formula	symmetry	case	functional	remark	surface energy per unit area [J m-2]
La3GdNi4	P3m1	(0001) surface	DFT (r2SCAN)	-	0.46
I4 K6 Pd1 (10-10) surface	R-3c, #167	-	r2SCAN+rVV10	-	0.21
As2 Ti1 (110) surface	I4/mcm, #140	-	DFT (r2SCAN)	-	1.21
Ac3 Cu4 Si4 (017) surface	Immm, #71	-	DFT (r2SCAN)	-	0.99
O2 Rb1 Sc1 (20-21) surface	P63/mmc, #194	-	r2SCAN+rVV10	may be polar	0.95
PbIn15Se8S16	Pm	(110) surface	DFT (r2SCAN)	may be polar	0.36
BaMgCdTe3	Cmcm	(001) surface	DFT (r2SCAN)	may be polar	0.52
Li8Mg	I4/mmm	(100) surface	DFT (r2SCAN)	-	0.46
Hf1 N3 Ta1 (01-12) surface	R3c, #161	-	DFT (r2SCAN)	-	1.80
Cu1 Li1 Se4 Y2 (011) surface	Pmn21, #31	-	DFT (r2SCAN)	-	0.43
HgTiO3	R-3c	(10-14) surface	DFT (r2SCAN)	-	0.76
Ir1 Ni1 Sb1 (21-31) surface	P63/mmc, #194	spin-unpolarized	DFT (r2SCAN)	perhaps lowered by a distortion	0.57